Simulation summary

At the PBEsol on r2SCAN+rVV10 geometries level, a ferroelectric o-phase (Pca21) Hf₀.₅Zr₀.₅O₂ (001) layer between two grounded Mo (110) contacts (8 cation layers thick, ordered alloy, bcc Mo strained to match the film, abrupt single-domain model, polarization referenced to cubic fluorite, top interface with all outermost cations replaced by Al and 1/2 O removed per outermost cation, polarization pointing toward that interface) (remark: not checked against measurements) shows a normal component of the electric field within the film (negative if directed against the polarisation) of -2.6 MV/cm.
At the LDA on r2SCAN+rVV10 geometries level, (001)-oriented tetragonal P4mm BaTiO₃ sandwiched between SrO-terminated SrRuO₃(001) (bottom) and Pt(001) (top), with the electrodes shorted (17 cation planes terminated by TiO₂, cubic perovskite SrRuO₃ and fcc Pt electrodes strained to the film, abrupt, single domain, P pointing away from the top electrode after spontaneous back-switching from the opposite direction) (remark: not checked against measurements; sensitive to spin; a band edge is near the Fermi level in r2SCAN+rVV10, so carriers may spill into the film) shows a normal component of the electric field within the film (negative if directed against the polarisation) of -0.8 MV/cm.
According to RPBE on r2SCAN+rVV10 geometries, a ferroelectric o-phase (Pca21) HfO₂ (111) layer between two grounded Ru (0001) contacts (6 cation planes thick, hcp Ru strained to fit the film, abrupt single-domain model, polarization counted from cubic fluorite, with 1 O added for each outermost cation at its top interface, polarized away from the top interface) (remark: not checked against measurements) has a normal component of the electric field within the film (negative if directed against the polarisation) of -4.0 MV/cm.
At the LDA on r2SCAN+rVV10 geometries level, (0001)-oriented wurtzite Zn₀.₆₇Mg₀.₃₃O between shorted (110)-oriented molybdenum electrodes (8-cation-plane film, ordering with zigzag chains of the rarer cation, bcc Mo electrodes strained to the film lattice, single-domain polarization) (remark: not checked against measurements; the electrode is strained by up to 5.3%; an interface reacted; carriers spilled into the film in r2SCAN+rVV10, so barriers and fields reflect a pinned band edge, not the interface) shows a normal component of the electric field within the film (negative if directed against the polarisation) of 2.8 MV/cm.
At the RPBE on r2SCAN+rVV10 geometries level, the short-circuited MoSi₂/o-HfO₂/MoSi₂ heterostructure (polar Pca2_1 phase, Si-terminated electrodes, all layers (001)-oriented) (8 cation planes thick, tetragonal MoSi2 strained to fit the film, abrupt single-domain model, polarization counted from cubic fluorite) (remark: not checked against measurements) shows a normal component of the electric field within the film (negative if directed against the polarisation) of 5.3 MV/cm.
At the r2SCAN+rVV10 level, a shorted metal-ferroelectric-metal structure of Pca2_1 ZrO₂(001) with Ti-terminated TiN(111) as top and bottom electrodes (8 cation planes thick, rock-salt TiN strained to fit the film, abrupt single-domain model, polarization counted from cubic fluorite, with 1/2 N added for each outermost cation at its top interface, polarized toward the top interface) (remark: not checked against measurements) shows a normal component of the electric field within the film (negative if directed against the polarisation) of -2.3 MV/cm.
At the r2SCAN+rVV10 level, a shorted capacitor of polar (Pca21) Hf0.5Zr0.5O2 (111) between Pt(111) electrodes (6 cation planes thick, ordered alloy, fcc Pt strained to fit the film, abrupt single-domain model, polarization counted from cubic fluorite, with 1/2 O added for each outermost cation at its top interface, polarized toward the top interface) (remark: not checked against measurements; an electrode reconstructed; the film became distorted at an interface) shows a normal component of the electric field within the film (negative if directed against the polarisation) of 6.4 MV/cm.
According to PBEsol on r2SCAN+rVV10 geometries, a shorted capacitor of polar (Pca21) Hf0.5Zr0.5O2 (111) between Ir(111) electrodes (6 cation planes thick, ordered alloy, fcc Ir strained to fit the film, abrupt single-domain model, polarization counted from cubic fluorite, with 1/2 F added for each outermost cation at its top interface, polarized away from the top interface) (remark: not checked against measurements) has a normal component of the electric field within the film (negative if directed against the polarisation) of -0.2 MV/cm.